DFT results

With r2SCAN0, we obtain for tungstic oxide [P2₁/c] a calculated smallest direct gap of 3.845 eV. Experiment gives WO3 (monoclinic, P21/c) a band gap of 2.8 eV.